## wurtzite BAs
DFT (PBEsol) results
formation energy per atom: -0.01 eV/atom

## NbWSSe3 (space group P3m1)
GFN1-xTB (tight binding) results
bulk modulus K: 52 GPa

## ordered Cs<sub>1.5</sub>Na<sub>0.5</sub>AuAs<sub>0.5</sub>P<sub>0.5</sub> (space group Pm)
r2SCAN+D3(BJ) results
m<sub>h</sub>* (harmonic average over directions): 0.733 m_e

## GeSi<sub>5</sub> (space group P3m1), -0.75% biaxial strain parallel to (0001)
HSE06 hybrid DFT results
calculated direct gap E<sub>g</sub>,dir: 2.280 eV